First-principles data

- AuMgBa$_2$ [No. 156]: WC formation energy -0.24 eV/atom
- Hg$_3$Se$_2$Te [No. 44]: AM05 formation energy -0.21 eV/atom
- mercury sulfide [No. 136]: PBEsol+D3(BJ) formation energy -0.22 eV/atom; vs measured: HgS (phase not stated): formation enthalpy = -58.2 kJ/mol (298 K)
- LaSb$_2$O$_4$I [No. 123]: LDA formation energy -2.26 eV/atom
- CdBa$_3$O$_4$ [No. 65]: LDA (remark: doubtful: it includes the strain energy of another functional's geometry) formation energy -2.40 eV/atom
- Al$_2$GaBAs$_4$ [No. 156]: HSE06 formation energy -0.27 eV/atom
- Mo$_4$S$_3$SeTe$_4$ [No. 156]: rVV10 formation energy -0.46 eV/atom
- Sc$_2$YLaGe$_2$O$_{10}$ [No. 5]: r2SCAN formation energy -3.12 eV/atom
- Nb$_2$ScB$_6$ [No. 191]: LDA formation energy -0.94 eV/atom
- SnMo$_3$Nb$_3$Ge [No. 146]: r2SCAN+SOC formation energy -0.23 eV/atom
- lithium indium telluride [No. 166]: PBEsol formation energy -0.51 eV/atom
- Mg$_2$BaO$_3$ [No. 164]: PBEsol formation energy -2.40 eV/atom
- Sn$_3$GeSi$_6$ [No. 160]: LAK (remark: doubtful: it includes the strain energy of another functional's geometry) formation energy 0.20 eV/atom
- W$_3$V$_2$Ta [No. 38]: MS-PBEl formation energy -0.08 eV/atom
- LaYIn2Sc4Te4 [I4mm]: AM05 formation energy -0.68 eV/atom
- BiSn$_3$SbSe$_6$ [No. 149]: PBEsol formation energy -0.32 eV/atom
- CaZn2TeO6 [R3]: LDA (remark: doubtful: it includes the strain energy of another functional's geometry) formation energy -1.98 eV/atom
- MgKAs [No. 129]: r2SCAN formation energy -0.85 eV/atom
- V$_3$WN$_4$ [No. 156]: r2SCAN formation energy -0.79 eV/atom
- HgCd3Te4 [Pmm2]: PBEsol formation energy -0.32 eV/atom
- In$_5$CoLa [No. 123]: MACE-MPA-0 (machine-learned potential) formation energy -0.29 eV/atom
- AuPt$_3$Mg$_4$Sb$_4$ [No. 215]: PBEsol formation energy -0.66 eV/atom
- CdSiAsN [No. 24]: LDA (remark: doubtful: it includes the strain energy of another functional's geometry) formation energy -0.38 eV/atom
- RhNa$_2$ [No. 225]: r2SCAN formation energy 0.80 eV/atom